formula, space group, method, result
Au2ZnGeTe4, I-4, HISS, volume 29.4 Å³ per atom
SrAgGa, Imm2, PBEsol, "density of states within about 0.2 eV of the Fermi level 0.483 states/eV per atom; shear modulus (Hill average) 24.29 GPa; Young's modulus (Hill average) 62.90 GPa; Drude plasma energy (mean over directions) 3.479 eV; resistivity times mean free path, ρλ (mean over directions) 22.04 10⁻¹⁶ Ω m²; Poisson's ratio (Hill average) 0.295"
NaIrSe2, R-3m, HSE06, calculated band gap 1.74 eV
Sn4S2Se5Te, P3m1, r²SCAN+rVV10, volume 26.2 Å³ per atom
W4C3, R3m, PBEsol, elastic constant C33 534.0 GPa; elastic constant C44 112.1 GPa; Poisson's ratio (Hill average) 0.351; longitudinal speed of sound in a polycrystal 5.677 km/s; transverse speed of sound in a polycrystal 2.720 km/s; elastic Debye temperature 408.5 K
YSc2In2N5, C2/m, r²SCAN, lattice constant a 10.78 Å; lattice constant b 3.306 Å; lattice constant c 8.076 Å; density 6.308 g/cm³; mean distance to the nearest neighbour 2.277 Å; β of the conventional cell 118.9 °
Nb6PtSn, Pm-3, HSE06, formation energy -0.33 eV per atom
YNiP2, I-4m2, PET-OMat-S (machine-learned potential), shear modulus (Hill average) 79.05 GPa; Young's modulus (Hill average) 194.4 GPa; elastic constant C11 218.3 GPa; elastic constant C12 78.87 GPa; elastic constant C13 71.16 GPa; elastic constant C33 200.4 GPa